We ran r2SCAN on r2SCAN+rVV10 geometries on a surface Pd atom (bonded to H and 9 Pd; level with the adsorbate-free surface's top heavy atom; one of 8 alike) beside reacted Si2H6 (split into 2 × SiH (on Pd) and 4 × H (on Pd)) on Pd(111) (clean surface) (adsorbed at an areal density of 0.95/nm²) (remark: other products may be lower) and found that its Bader charge of Pd (ground state) is 0.00 e, its Bader charge of Pd (with the core hole, counting its charge) is 0.18 e and its range of the initial-state Pd 3d5/2 shifts over the like atoms (highest less lowest) is 0.09 eV.